First-principles data

According to HSE06-D3//r2SCAN+rVV10, SiMe3(NHSiMe3) adsorbed on hydroxylated bixbyite Y2O3(111), with 3.1 bridging OH per nm² (molecular adsorption, coverage 0.52 nm⁻²) (remark: not checked against measurements) has an adsorption energy E_ads (negative = exothermic) of -1.29 eV.